Relaxed structures from a DFT study of SiH3N(CH3)2 adsorbed on Co/Si-terminated CoSi2(110)

They can include metastable forms and reference structures, such as a clean host or a free molecule. Learned potentials proposed many of the starting structures, and made any amorphous part.

A slab (C2Co30H9NSi61), relaxed in rev-vdW-DF2 with the first 54 atoms held:
103
Lattice="11.3475 0 0 -3.7825 10.6985 0 0 0 25" pbc="T T F"
Co 0 0 6
Si 6.935 0.446 6
Si 9.456 1.337 6
Co 5.043 1.783 6
Si 0.63 2.229 6
Si 3.152 3.12 6
Co -1.261 3.566 6
Si 5.674 4.012 6
Si 8.195 4.904 6
Co 3.783 5.349 6
Si -0.63 5.795 6
Si 1.891 6.687 6
Co -2.522 7.132 6
Si 4.413 7.578 6
Si 6.935 8.47 6
Co 2.522 8.915 6
Si -1.891 9.361 6
Si 0.63 10.253 6
Si 1.261 0.446 7.891
Co 8.195 0.892 7.891
Si 3.783 1.337 7.891
Si 6.304 2.229 7.891
Co 1.891 2.675 7.891
Si 8.826 3.12 7.891
Si 0 4.012 7.891
Co 6.935 4.458 7.891
Si 2.522 4.904 7.891
Si 5.043 5.795 7.891
Co 0.63 6.241 7.891
Si 7.565 6.687 7.891
Si -1.261 7.578 7.891
Co 5.674 8.024 7.891
Si 1.261 8.47 7.891
Si 3.782 9.361 7.891
Co -0.63 9.807 7.891
Si 6.304 10.253 7.891
Co 0 0 9.783
Si 6.935 0.446 9.783
Si 9.456 1.337 9.783
Co 5.043 1.783 9.783
Si 0.63 2.229 9.783
Si 3.152 3.12 9.783
Co -1.261 3.566 9.783
Si 5.674 4.012 9.783
Si 8.195 4.904 9.783
Co 3.783 5.349 9.783
Si -0.63 5.795 9.783
Si 1.891 6.687 9.783
Co -2.522 7.132 9.783
Si 4.413 7.578 9.783
Si 6.935 8.47 9.783
Co 2.522 8.915 9.783
Si -1.891 9.361 9.783
Si 0.63 10.253 9.783
Co 1.88 2.65 11.612
Co 0.629 6.241 11.616
Co 5.687 8.044 11.637
Co -0.652 9.819 11.613
Co 8.222 0.875 11.69
Si 3.785 1.338 11.693
Si 6.305 2.221 11.682
Si 8.834 3.128 11.684
Si 0 4.013 11.685
Co 6.931 4.461 11.679
Si 2.521 4.89 11.687
Si 5.028 5.815 11.688
Si 7.574 6.697 11.689
Si -1.266 7.58 11.688
Si 1.251 8.477 11.687
Si 3.771 9.34 11.691
Si 1.214 0.427 11.787
Si 6.368 10.256 11.765
Si 6.852 0.416 13.485
Si 9.526 1.357 13.474
Si 5.602 3.991 13.489
Si 8.267 4.932 13.501
Si 1.829 6.663 13.547
Si 4.419 7.584 13.549
Si 6.902 8.446 13.53
Si -1.8 9.37 13.549
Co 5.027 1.776 13.553
Si 0.705 2.277 13.553
Si 3.098 3.112 13.566
Co -1.235 3.566 13.552
Co 3.761 5.36 13.551
Si -0.597 5.826 13.555
Co -2.519 7.164 13.557
Co 2.507 8.895 13.555
Si 0.58 10.22 13.572
Co -3.763 10.69 13.834
N -3.609 10.633 16.041
H 2.294 0.106 16.116
H 1.428 1.658 16.186
H -2.766 8.68 16.177
H 8.85 0.097 16.28
H 6.808 8.733 16.34
H 10.143 2.219 16.36
C 1.409 0.614 16.526
C 7.741 9.253 16.6
Si 10.088 0.782 16.734
H 1.458 0.586 17.63
H 7.85 9.283 17.699
H 10.223 0.651 18.222

A slab (C2Co30H9NSi61), relaxed in rev-vdW-DF2 with the first 54 atoms held:
103
Lattice="11.3475 0 0 -3.7825 10.6985 0 0 0 25" pbc="T T F"
Co 0 0 6
Si 6.935 0.446 6
Si 9.456 1.337 6
Co 5.043 1.783 6
Si 0.63 2.229 6
Si 3.152 3.12 6
Co -1.261 3.566 6
Si 5.674 4.012 6
Si 8.195 4.904 6
Co 3.783 5.349 6
Si -0.63 5.795 6
Si 1.891 6.687 6
Co -2.522 7.132 6
Si 4.413 7.578 6
Si 6.935 8.47 6
Co 2.522 8.915 6
Si -1.891 9.361 6
Si 0.63 10.253 6
Si 1.261 0.446 7.891
Co 8.195 0.892 7.891
Si 3.783 1.337 7.891
Si 6.304 2.229 7.891
Co 1.891 2.675 7.891
Si 8.826 3.12 7.891
Si 0 4.012 7.891
Co 6.935 4.458 7.891
Si 2.522 4.904 7.891
Si 5.043 5.795 7.891
Co 0.63 6.241 7.891
Si 7.565 6.687 7.891
Si -1.261 7.578 7.891
Co 5.674 8.024 7.891
Si 1.261 8.47 7.891
Si 3.782 9.361 7.891
Co -0.63 9.807 7.891
Si 6.304 10.253 7.891
Co 0 0 9.783
Si 6.935 0.446 9.783
Si 9.456 1.337 9.783
Co 5.043 1.783 9.783
Si 0.63 2.229 9.783
Si 3.152 3.12 9.783
Co -1.261 3.566 9.783
Si 5.674 4.012 9.783
Si 8.195 4.904 9.783
Co 3.783 5.349 9.783
Si -0.63 5.795 9.783
Si 1.891 6.687 9.783
Co -2.522 7.132 9.783
Si 4.413 7.578 9.783
Si 6.935 8.47 9.783
Co 2.522 8.915 9.783
Si -1.891 9.361 9.783
Si 0.63 10.253 9.783
Co 8.172 0.9 11.633
Co 1.92 2.66 11.61
Co 0.628 6.241 11.621
Co -0.624 9.834 11.613
Si 1.25 0.446 11.698
Si 8.85 3.111 11.693
Si 0.015 3.998 11.688
Co 6.925 4.429 11.687
Si 2.522 4.901 11.685
Si 5.033 5.796 11.683
Si 7.574 6.676 11.681
Si -1.259 7.597 11.683
Co 5.677 8.026 11.679
Si 1.259 8.475 11.687
Si 3.767 9.364 11.69
Si 6.301 10.276 11.689
Si 3.836 1.353 11.789
Si 6.253 2.194 11.766
Si 6.978 0.453 13.535
Si 5.613 3.988 13.476
Si 8.283 4.925 13.49
Si -0.584 5.797 13.548
Si 1.854 6.688 13.547
Co -2.5 7.141 13.543
Si 4.337 7.559 13.5
Si 7.007 8.501 13.488
Si 0.551 10.203 13.549
Co -0.005 0.029 13.561
Si 9.428 1.325 13.555
Si 0.706 2.256 13.565
Si 3.069 3.108 13.558
Co -1.23 3.545 13.557
Co 3.765 5.332 13.551
Co 2.496 8.94 13.556
Si -1.85 9.394 13.57
Co 5.04 1.765 13.834
N 4.954 1.626 16.044
H 3.21 0.407 16.117
H 2.889 2.156 16.184
H 1.764 10.281 16.18
H 6.881 0.753 16.345
H 6.912 3.447 16.291
H 4.566 4.266 16.359
C 3.568 1.364 16.526
C 5.83 0.56 16.603
Si 5.518 3.191 16.739
H 3.547 1.311 17.631
H 5.726 0.514 17.702
H 5.49 3.004 18.227

A slab (C2Co30H9NSi61), relaxed in rev-vdW-DF2 with the first 54 atoms held:
103
Lattice="11.3475 0 0 -3.7825 10.6985 0 0 0 25" pbc="T T F"
Co 0 0 6
Si 6.935 0.446 6
Si 9.456 1.337 6
Co 5.043 1.783 6
Si 0.63 2.229 6
Si 3.152 3.12 6
Co -1.261 3.566 6
Si 5.674 4.012 6
Si 8.195 4.904 6
Co 3.783 5.349 6
Si -0.63 5.795 6
Si 1.891 6.687 6
Co -2.522 7.132 6
Si 4.413 7.578 6
Si 6.935 8.47 6
Co 2.522 8.915 6
Si -1.891 9.361 6
Si 0.63 10.253 6
Si 1.261 0.446 7.891
Co 8.195 0.892 7.891
Si 3.783 1.337 7.891
Si 6.304 2.229 7.891
Co 1.891 2.675 7.891
Si 8.826 3.12 7.891
Si 0 4.012 7.891
Co 6.935 4.458 7.891
Si 2.522 4.904 7.891
Si 5.043 5.795 7.891
Co 0.63 6.241 7.891
Si 7.565 6.687 7.891
Si -1.261 7.578 7.891
Co 5.674 8.024 7.891
Si 1.261 8.47 7.891
Si 3.782 9.361 7.891
Co -0.63 9.807 7.891
Si 6.304 10.253 7.891
Co 0 0 9.783
Si 6.935 0.446 9.783
Si 9.456 1.337 9.783
Co 5.043 1.783 9.783
Si 0.63 2.229 9.783
Si 3.152 3.12 9.783
Co -1.261 3.566 9.783
Si 5.674 4.012 9.783
Si 8.195 4.904 9.783
Co 3.783 5.349 9.783
Si -0.63 5.795 9.783
Si 1.891 6.687 9.783
Co -2.522 7.132 9.783
Si 4.413 7.578 9.783
Si 6.935 8.47 9.783
Co 2.522 8.915 9.783
Si -1.891 9.361 9.783
Si 0.63 10.253 9.783
Co 8.184 0.864 11.602
Co 6.937 4.456 11.609
Co 5.647 8.04 11.604
Si 1.254 0.442 11.684
Si 3.795 1.349 11.685
Si 6.307 2.229 11.683
Co 1.891 2.677 11.68
Si 8.821 3.099 11.681
Si -0.012 4.014 11.683
Si 2.54 4.903 11.686
Si 5.046 5.797 11.684
Co 0.644 6.26 11.699
Si 7.542 6.694 11.678
Si -1.276 7.571 11.683
Co -0.608 9.799 11.705
Si 6.304 10.254 11.692
Si 1.31 8.484 11.753
Si 3.731 9.345 11.782
Si 7.021 0.497 13.549
Si 0.565 2.206 13.491
Si 3.227 3.145 13.503
Co 10.059 3.546 13.546
Si -0.735 5.756 13.476
Si 1.966 6.69 13.487
Co 8.784 7.122 13.541
Si 4.51 7.594 13.547
Si -1.999 9.329 13.472
Si 0.705 10.295 13.483
Si 9.379 1.308 13.574
Co 5.074 1.786 13.557
Si 5.731 4.034 13.55
Si 8.131 4.875 13.557
Co 3.81 5.367 13.559
Si 6.859 8.446 13.578
Co 7.537 10.696 13.556
Co 2.524 8.914 13.818
H 0.615 6.978 16.032
N 2.498 8.899 16.035
H -0.156 9.327 16.034
H 5.789 0.267 16.249
H 3.336 6.945 16.243
H 4.509 8.283 16.347
H 3.748 10.591 16.344
Si 0.853 8.356 16.535
C 3.494 7.963 16.625
C 2.743 10.242 16.626
H 3.412 7.956 17.728
H 2.678 10.197 17.729
H 0.862 8.359 18.035

A slab (C2Co30H9NSi61), relaxed in rev-vdW-DF2 with the first 54 atoms held:
103
Lattice="11.3475 0 0 -3.7825 10.6985 0 0 0 25" pbc="T T F"
Co 0 0 6
Si 6.935 0.446 6
Si 9.456 1.337 6
Co 5.043 1.783 6
Si 0.63 2.229 6
Si 3.152 3.12 6
Co -1.261 3.566 6
Si 5.674 4.012 6
Si 8.195 4.904 6
Co 3.783 5.349 6
Si -0.63 5.795 6
Si 1.891 6.687 6
Co -2.522 7.132 6
Si 4.413 7.578 6
Si 6.935 8.47 6
Co 2.522 8.915 6
Si -1.891 9.361 6
Si 0.63 10.253 6
Si 1.261 0.446 7.891
Co 8.195 0.892 7.891
Si 3.783 1.337 7.891
Si 6.304 2.229 7.891
Co 1.891 2.675 7.891
Si 8.826 3.12 7.891
Si 0 4.012 7.891
Co 6.935 4.458 7.891
Si 2.522 4.904 7.891
Si 5.043 5.795 7.891
Co 0.63 6.241 7.891
Si 7.565 6.687 7.891
Si -1.261 7.578 7.891
Co 5.674 8.024 7.891
Si 1.261 8.47 7.891
Si 3.782 9.361 7.891
Co -0.63 9.807 7.891
Si 6.304 10.253 7.891
Co 0 0 9.783
Si 6.935 0.446 9.783
Si 9.456 1.337 9.783
Co 5.043 1.783 9.783
Si 0.63 2.229 9.783
Si 3.152 3.12 9.783
Co -1.261 3.566 9.783
Si 5.674 4.012 9.783
Si 8.195 4.904 9.783
Co 3.783 5.349 9.783
Si -0.63 5.795 9.783
Si 1.891 6.687 9.783
Co -2.522 7.132 9.783
Si 4.413 7.578 9.783
Si 6.935 8.47 9.783
Co 2.522 8.915 9.783
Si -1.891 9.361 9.783
Si 0.63 10.253 9.783
Co 8.194 0.892 11.616
Co 1.904 2.695 11.638
Co 6.912 4.47 11.613
Co 5.663 7.999 11.612
Si 1.245 0.466 11.688
Si 3.792 1.347 11.689
Si 6.299 2.23 11.688
Si 8.816 3.128 11.687
Si -0.012 3.991 11.691
Co 0.657 6.224 11.69
Si 7.567 6.687 11.693
Si -1.26 7.57 11.682
Si 1.27 8.477 11.684
Si 3.783 9.363 11.685
Co -0.634 9.81 11.679
Si 6.303 10.239 11.687
Si 2.585 4.907 11.765
Si 4.996 5.777 11.787
Si 9.395 1.315 13.547
Si 0.635 2.234 13.548
Si 3.121 3.098 13.53
Si 5.764 4.021 13.549
Si -0.712 5.766 13.486
Si 1.959 6.706 13.474
Si -1.963 9.34 13.489
Si 0.702 10.281 13.501
Co 11.326 0.01 13.55
Si 6.969 0.476 13.555
Co 5.046 1.815 13.557
Co 10.072 3.547 13.555
Si 8.145 4.871 13.571
Co 8.809 7.125 13.553
Si 4.488 7.627 13.552
Si 6.88 8.461 13.566
Co 2.548 8.914 13.553
Co 3.802 5.342 13.834
N 3.958 5.292 16.04
H 6.082 5.419 16.113
H 4.763 3.324 16.18
H 5.249 6.99 16.174
H 2.991 3.412 16.345
H 1.293 5.505 16.294
H 2.625 7.605 16.352
C 5.208 5.948 16.52
C 3.934 3.914 16.602
Si 2.546 6.172 16.736
H 5.257 5.925 17.625
H 4.045 3.945 17.701
H 2.688 6.047 18.224

A slab (C2Co30H9NSi61), relaxed in rev-vdW-DF2 with the first 54 atoms held:
103
Lattice="11.3475 0 0 -3.7825 10.6985 0 0 0 25" pbc="T T F"
Co 0 0 6
Si 6.935 0.446 6
Si 9.456 1.337 6
Co 5.043 1.783 6
Si 0.63 2.229 6
Si 3.152 3.12 6
Co -1.261 3.566 6
Si 5.674 4.012 6
Si 8.195 4.904 6
Co 3.783 5.349 6
Si -0.63 5.795 6
Si 1.891 6.687 6
Co -2.522 7.132 6
Si 4.413 7.578 6
Si 6.935 8.47 6
Co 2.522 8.915 6
Si -1.891 9.361 6
Si 0.63 10.253 6
Si 1.261 0.446 7.891
Co 8.195 0.892 7.891
Si 3.783 1.337 7.891
Si 6.304 2.229 7.891
Co 1.891 2.675 7.891
Si 8.826 3.12 7.891
Si 0 4.012 7.891
Co 6.935 4.458 7.891
Si 2.522 4.904 7.891
Si 5.043 5.795 7.891
Co 0.63 6.241 7.891
Si 7.565 6.687 7.891
Si -1.261 7.578 7.891
Co 5.674 8.024 7.891
Si 1.261 8.47 7.891
Si 3.782 9.361 7.891
Co -0.63 9.807 7.891
Si 6.304 10.253 7.891
Co 0 0 9.783
Si 6.935 0.446 9.783
Si 9.456 1.337 9.783
Co 5.043 1.783 9.783
Si 0.63 2.229 9.783
Si 3.152 3.12 9.783
Co -1.261 3.566 9.783
Si 5.674 4.012 9.783
Si 8.195 4.904 9.783
Co 3.783 5.349 9.783
Si -0.63 5.795 9.783
Si 1.891 6.687 9.783
Co -2.522 7.132 9.783
Si 4.413 7.578 9.783
Si 6.935 8.47 9.783
Co 2.522 8.915 9.783
Si -1.891 9.361 9.783
Si 0.63 10.253 9.783
Co 1.879 2.648 11.602
Co 0.633 6.238 11.609
Co -0.658 9.823 11.604
Co 8.217 0.883 11.701
Si 3.782 1.339 11.692
Si 6.297 2.225 11.684
Si 8.838 3.131 11.685
Si 0.002 4.011 11.684
Co 6.935 4.46 11.679
Si 2.517 4.882 11.681
Si 5.032 5.797 11.683
Si 7.584 6.684 11.686
Si -1.258 7.58 11.684
Co 5.689 8.042 11.704
Si 1.238 8.477 11.677
Si 3.767 9.355 11.683
Si 1.208 0.43 11.782
Si 6.353 10.269 11.753
Si 6.829 0.416 13.473
Si 9.522 1.379 13.485
Si 0.717 2.281 13.55
Si 5.611 3.99 13.492
Si 8.268 4.928 13.504
Co 3.755 5.327 13.546
Si -0.572 5.815 13.55
Si 4.303 7.537 13.473
Si 7.02 8.479 13.483
Co 2.479 8.906 13.54
Si -1.795 9.377 13.548
Co 5.016 1.781 13.557
Si 3.074 3.09 13.574
Co -1.232 3.568 13.558
Si 1.827 6.658 13.557
Co -2.492 7.149 13.559
Si 0.554 10.23 13.577
Co 0 0.003 13.817
N 11.309 0.009 16.035
H 8.631 0.228 16.013
H 5.8 8.645 16.044
H -0.688 2.035 16.229
H 1.074 1.794 16.349
H -2.835 8.828 16.262
H -1.767 10.254 16.347
Si 5.927 10.044 16.532
C 0.096 1.371 16.621
C -2.754 9.86 16.632
H 0.021 1.328 17.723
H -2.832 9.858 17.735
H 5.926 10.061 18.033

A slab (C2Co30H9NSi61), relaxed in rev-vdW-DF2 with the first 54 atoms held:
103
Lattice="11.3475 0 0 -3.7825 10.6985 0 0 0 25" pbc="T T F"
Co 0 0 6
Si 6.935 0.446 6
Si 9.456 1.337 6
Co 5.043 1.783 6
Si 0.63 2.229 6
Si 3.152 3.12 6
Co -1.261 3.566 6
Si 5.674 4.012 6
Si 8.195 4.904 6
Co 3.783 5.349 6
Si -0.63 5.795 6
Si 1.891 6.687 6
Co -2.522 7.132 6
Si 4.413 7.578 6
Si 6.935 8.47 6
Co 2.522 8.915 6
Si -1.891 9.361 6
Si 0.63 10.253 6
Si 1.261 0.446 7.891
Co 8.195 0.892 7.891
Si 3.783 1.337 7.891
Si 6.304 2.229 7.891
Co 1.891 2.675 7.891
Si 8.826 3.12 7.891
Si 0 4.012 7.891
Co 6.935 4.458 7.891
Si 2.522 4.904 7.891
Si 5.043 5.795 7.891
Co 0.63 6.241 7.891
Si 7.565 6.687 7.891
Si -1.261 7.578 7.891
Co 5.674 8.024 7.891
Si 1.261 8.47 7.891
Si 3.782 9.361 7.891
Co -0.63 9.807 7.891
Si 6.304 10.253 7.891
Co 0 0 9.783
Si 6.935 0.446 9.783
Si 9.456 1.337 9.783
Co 5.043 1.783 9.783
Si 0.63 2.229 9.783
Si 3.152 3.12 9.783
Co -1.261 3.566 9.783
Si 5.674 4.012 9.783
Si 8.195 4.904 9.783
Co 3.783 5.349 9.783
Si -0.63 5.795 9.783
Si 1.891 6.687 9.783
Co -2.522 7.132 9.783
Si 4.413 7.578 9.783
Si 6.935 8.47 9.783
Co 2.522 8.915 9.783
Si -1.891 9.361 9.783
Si 0.63 10.253 9.783
Co 8.195 0.897 11.597
Co 1.877 2.673 11.601
Co 6.968 4.451 11.612
Co 5.671 8.039 11.628
Si 1.205 0.439 11.74
Si 3.787 1.371 11.696
Si 6.3 2.235 11.701
Si 8.868 3.126 11.75
Si -0.038 3.982 11.746
Si 2.551 4.888 11.705
Si 5.063 5.785 11.691
Co 0.622 6.209 11.67
Si 7.571 6.688 11.68
Si -1.263 7.574 11.675
Si 1.259 8.453 11.685
Si 3.773 9.371 11.695
Co -0.64 9.826 11.691
Si 6.339 10.267 11.747
Si 9.305 1.288 13.516
Si 0.75 2.268 13.512
Si -0.664 5.764 13.549
Si 1.944 6.677 13.522
Co 8.822 7.119 13.534
Si 6.9 8.442 13.538
Co 2.532 8.909 13.546
Si -1.972 9.336 13.486
Si 0.715 10.301 13.491
Si 6.963 0.474 13.594
Co 5.043 1.842 13.564
Si 3.088 3.088 13.585
Si 5.811 4.061 13.594
Si 8.167 4.873 13.596
Co 3.829 5.304 13.563
Si 4.448 7.559 13.554
Co 11.312 0.052 13.752
Co 10.122 3.45 13.784
H 9.883 4.025 15.175
N 11.119 0.596 15.773
Si 10.482 2.394 15.819
H 1.821 1.15 16.006
H 5.394 10.44 16.017
H 6.753 9.365 16.444
H -2.345 10.158 16.439
C 1.077 0.499 16.482
C 6.384 10.401 16.488
H 9.264 2.238 16.68
H 0.179 3.035 16.683
H 10.075 0.006 17.547
H 0.965 0.794 17.541
